First-principles data

methylated amorphous SiO2 (a model of SiOCH), with 2.8 Si-CH3 and 1.4 OH per nm², reaction O-H* + PH3 → O-PH2* + H2, 1.45 nm² cell / ωB97M-V//r²SCAN+rVV10 (remark: r2SCAN+rVV10 missed its lab check on barriers; one patch of a glass that a learned potential made; the slab may have a lower form) / barrier height measured from the adsorbed state: 3.21 eV / ΔE‡ relative to the separated reactants: 2.80 eV
Si(100)-(2×1):Cl with one Cl per dimer atom, reaction Cl* + GeH4 → H* + GeH3Cl, cell footprint 1.18 nm² / ωB97M-V//r²SCAN+rVV10 (remark: r2SCAN+rVV10 missed its lab check on barriers) / barrier height measured from the adsorbed state: 1.70 eV / ΔE‡ relative to the separated reactants: 1.54 eV